{"compound": "Rb2PdAs2", "space_group": "Cmcm", "method": "HSEsol", "calculated least direct gap [eV]": 1.77, "density [g/cm³]": 4.72, "energy above competing phases [meV/atom]": -92}